First-principles data

When COH* → CO* + H* on Rh(100) is calculated with rev-vdW-DF2, the O-H bond length in the transition state (breaking bond) is 1.36 Å, the ν‡ (magnitude of the imaginary frequency, fixed slab) is 1504 cm^-1, the Bader charge on the adsorbate in the transition state (net) is -0.32 e and the ZPVE correction to the forward barrier height is -0.17 eV.